{"compound": "triclinic AlAg5Te4", "space_group": "P1, triclinic", "system": "element: Ag, temperature: 600, vacancies: 0", "method": "PET-MAD corrected by r2SCAN+rVV10, by classical dynamics", "base-10 logarithm of the tracer self-diffusion coefficient of silver at 600 K with no defects introduced (value or upper bound) [log₁₀ of cm²/s]": -4.93, "log₁₀ σ_Ag (ionic, 600 K, perfect crystal, MD with DFT-corrected potential, value or upper limit) [S/cm]": -0.04}
{"compound": "monoclinic silver carbonate", "system": "element: Ag, temperature: 600, vacancies: 0", "method": "PET-MAD corrected by r2SCAN, by classical dynamics", "remark": "an upper limit", "base-10 logarithm of the tracer self-diffusion coefficient of silver at 600 K with no defects introduced (value or upper bound) [log₁₀ of cm²/s]": -7.95, "log₁₀ σ_Ag (ionic, 600 K, perfect crystal, MD with DFT-corrected potential, value or upper limit) [S/cm]": -3.06}
{"compound": "Ag8Sb6O19", "space_group": "I23", "system": "element: Ag, temperature: 600, vacancies: 0", "method": "PET-MAD corrected by r2SCAN, by classical dynamics", "base-10 logarithm of the tracer self-diffusion coefficient of silver at 600 K with no defects introduced (value or upper bound) [log₁₀ of cm²/s]": -5.67, "Ag diffusion activation energy E_a (pristine crystal, MD with a DFT-corrected MLIP) [eV]": 0.16}
{"compound": "orthorhombic AgSbO3 (silver antimonate)", "space_group": "Pnn2, orthorhombic", "system": "element: Ag, temperature: 600, vacancies: 0", "method": "PET-MAD corrected by r2SCAN, by classical dynamics", "base-10 logarithm of the tracer self-diffusion coefficient of silver at 600 K with no defects introduced (value or upper bound) [log₁₀ of cm²/s]": -5.01, "log₁₀ σ_Ag (ionic, 600 K, perfect crystal, MD with DFT-corrected potential, value or upper limit) [S/cm]": -0.21, "Ag diffusion activation energy E_a (pristine crystal, MD with a DFT-corrected MLIP) [eV]": 0.10}